We ran DD-PBE0 on HSE06 geometries on a zirconium dopant on a lanthanum site (ZrLa) in hexagonal lanthanum sesquioxide (P$\bar{3}$m1) (charge 0, spin 1/2, about Cs symmetry, nucleus: La with 7 O at 2.37 to 2.78 Å, 3.53 Å from the atom with the most spin, mean of 2 alike) (remark: hardly checked against measurements for such a metal; this charge is never the stable one; the isotropic part lacks core polarization) and found that its A$_{iso}$(¹³⁹La) is -10.2 MHz and its ¹³⁹La dipolar hyperfine term A$_{dip}$ (A∥ = A$_{iso}$ + 2A_dip) is 0.99 MHz.